Simulation summary

Pr2Cu2O5 (Pbam)
functional: r2SCAN+U
remark: 4f moments left out
magnetization M: 0.00 Bohr magnetons per atom

B3ScV (Cmcm)
functional: DFT (r2SCAN)
magnetization M: 0.00 Bohr magnetons per atom

SrLaO2 (I41/amd)
functional: DFT (r2SCAN)
magnetization M: 0.00 Bohr magnetons per atom

Na2Pt2Ge (C2/c)
functional: vdW-DF3-opt2
magnetization M: 0.00 Bohr magnetons per atom

C8O6V3 (P-31m)
functional: DFT (r2SCAN)
remark: the magnetic order is undecided
magnetization M: 0.19 Bohr magnetons per atom

CrFeO8Rb4 (P21/m)
functional: r2SCANh
remark: the magnetic order is undecided
magnetization M: 0.14 Bohr magnetons per atom

RuBe2 (P-62m)
functional: DFT (r2SCAN)
magnetization M: 0.00 Bohr magnetons per atom

Au3GaIn2 (Cmcm)
functional: DFT (r2SCAN)
magnetization M: 0.00 Bohr magnetons per atom

As4Li2Na4NiW (I222)
functional: r2SCAN+rVV10
magnetization M: 0.00 Bohr magnetons per atom

IrTa (P4/mmm)
functional: DFT (PBEsol)
magnetization M: 0.00 Bohr magnetons per atom

rock-salt MgO
functional: hybrid DFT (HSE06)
magnetization M: 0.00 Bohr magnetons per atom

BaFH2Na (Pnma)
functional: DFT (r2SCAN)
magnetization M: 0.00 Bohr magnetons per atom

Pt5Si3 (Imm2)
functional: DFT (r2SCAN)
magnetization M: 0.00 Bohr magnetons per atom

AlGe4Mo3Si (C2)
functional: DFT (r2SCAN)
magnetization M: 0.00 Bohr magnetons per atom

CdCu2O4 (I41/amd)
functional: r2SCAN+U
magnetization M: 0.00 Bohr magnetons per atom

1T-CNb2S2
functional: vdW-DF-cx
magnetization M: 0.00 Bohr magnetons per atom